GGA-PBEsol predicts that Ba2MnO3 [P-3m1] (at 8 GPa) has a magnetic moment per atom of 0.8 μ_B/atom.
PET-OMat-S (machine-learned potential) predicts that V15Ti [Pm-3m, cubic] has a heat of formation of 0.0 eV per atom.
GGA-PBEsol gives Co3Ir3Mo2 [Pm, monoclinic] an electronic DOS in a window of about ±0.2 eV centered on the Fermi energy of 0.818 states/eV per atom, a spin polarisation near the Fermi level of 6.57 % and a maximum spin magnetic moment on a single atom of 0.597 μ_B.
HSE06 predicts that Ca2Ag2ZrSe4S [Cm] has a mean Ca-site bond distance (CN = 7) of 3.069 Å.
PET-OMat-S (machine-learned potential) predicts that Co3CrS4 [P-43m, cubic] (-1% (001) biaxial strain) has a strain energy of 1.376 meV/atom and a mean in-plane stress (negative in compression) of -1.349 GPa.
GGA-PBEsol gives WSTe [F-43m, cubic] a cell volume per atom of 22 Å³/atom.
GGA-PBEsol predicts that V6Zr2SiGe3 [C2, monoclinic] has a magnetic moment per atom of 0.1 μ_B/atom.
r²SCAN gives Ge5SnS5Se [P3m1, trigonal] (remark: doubtful: it includes the strain energy of another functional's geometry) a heat of formation of -0.2 eV per atom.